First-principles data

Task: estimate the r²SCAN+rVV10 result for InAlN2 (No. 122) (-1.5% axial strain along [001] at fixed cross-section).
Answer: calculated smallest direct gap 1.848 eV
Experiment gives Al0.5In0.5N (alloy, wurtzite, P63mc) an optical gap of 2.56 eV (film, sputtered on sapphire, degenerate n-type 10^20-10^21 cm-3, Burstein-Moss shifted).

Q: What does PBEsol0+SOC give for Be2Hg2Zn3Te7 (No. 160)?
A: The calculated smallest direct gap is 1.762 eV.